Nb$_4$Ta$_2$CuBa$_4$CsO$_{20}$ in Pm, monoclinic by r²SCAN → E$_{form}$ -2.98 eV/atom
CaY2Zr2C3 in P63/mmc by r²SCAN → E$_{form}$ -0.60 eV/atom
CdDyCsSe$_3$ in Cmcm, orthorhombic by r²SCAN → E$_{form}$ -1.61 eV/atom
Bi$_2$PbNi in Pnma, orthorhombic by r²SCAN → E$_{form}$ -0.03 eV/atom
MgK$_3$CsI$_6$ in R$\bar{3}$c, rhombohedral by r²SCAN → E$_{form}$ -1.57 eV/atom
AuBiO$_2$ in P2$_1$/m, monoclinic by r²SCAN → E$_{form}$ -0.82 eV/atom
InMg$_2$LiTe$_4$ in Pmn2$_1$, orthorhombic by r2SCAN+rVV10 → E$_{form}$ -0.88 eV/atom
ordered Ga$_{0.75}$Al$_{0.25}$N in Pmn2$_1$, orthorhombic by HSE06 → E$_{form}$ -0.80 eV/atom